Q: What does DFT (PBEsol) give for Fe2BiAsO6 [R3, rhombohedral] ((0001)-plane biaxial strain: +2%)?
A: The cell parameter a is 5.514 Å, the lattice parameter c is 13.67 Å, the volumetric mass density is 6.802 g/cm³, the nearest-neighbor distance averaged over all atoms is 1.919 Å, the minimum first-shell coordination distance d_min of Bi is 2.281 Å and the maximum first-shell bond length around bismuth is 2.601 Å.

Experimentally, LaOs4P12 (Im-3) has a = 8.084 Å (filled skutterudite).
Q: What does DFT (PBEsol) give for filled skutterudite LaOs4P12 [Im-3]?
A: The cell parameter a is 8.072 Å, the volumetric mass density is 8.030 g/cm³ and the nearest-neighbor distance averaged over all atoms is 2.364 Å.

Q: What does PBE+U give for CsK2Mn3F9 [P63/mmc, hexagonal]?
A: The cell parameter a is 6.170 Å and the lattice parameter c is 15.15 Å.

Q: What does DFT (PBE) give for Pr7Ni5In6Ge3 [P-6, hexagonal]?
A: The cell parameter a is 11.49 Å and the lattice parameter c is 4.180 Å.

Task: estimate the DFT (PBEsol) result for TaCrMo2N4 [P-6m2, hexagonal] (uniaxial strain ε = -2.25% along [11-20]).
Answer: cell parameter a 2.818 Å, lattice parameter c 11.15 Å, volumetric mass density 10.56 g/cm³, nearest-neighbor distance averaged over all atoms 2.111 Å, minimum first-shell coordination distance d_min of Ta 2.158 Å and maximum first-shell bond length around tantalum 2.174 Å

Task: estimate the DFT (PBEsol) result for Hf3Sn3N8 [R-3m, rhombohedral] ((11-20)-plane biaxial strain: -1%).
Answer: cell parameter a 6.358 Å, lattice parameter c 15.42 Å, volumetric mass density 9.186 g/cm³, nearest-neighbor distance averaged over all atoms 2.102 Å, minimum first-shell coordination distance d_min of Hf 2.160 Å and maximum first-shell bond length around hafnium 2.172 Å

Task: estimate the DFT (PBEsol) result for In3Al2GaN6 [P31m, trigonal].
Answer: cell parameter a 5.755 Å, lattice parameter c 5.465 Å, volumetric mass density 5.849 g/cm³ and nearest-neighbor distance averaged over all atoms 1.960 Å

Q: What does DFT (PBE) give for GeSi2O6 [C222, orthorhombic] (uniaxial strain ε = -2% along [001])?
A: The cell parameter a is 5.234 Å, the length of lattice vector b is 9.234 Å, the lattice parameter c is 5.610 Å, the volumetric mass density is 2.753 g/cm³, the nearest-neighbor distance averaged over all atoms is 1.646 Å and the mean transverse normal strain is 0.867 %.